Computed values

CdZnTe2 [P3m1]; vdW-DF-cx; Hill-averaged shear modulus GH 15.02 GPa; Hill-averaged Young's modulus 40.63 GPa; C11 65.64 GPa; C12 37.24 GPa; C13 31.15 GPa